Computed values

[r2SCAN+D3(BJ)-ATM] Sr2AuBiO6 (C2/m): computed band gap = 1.88 eV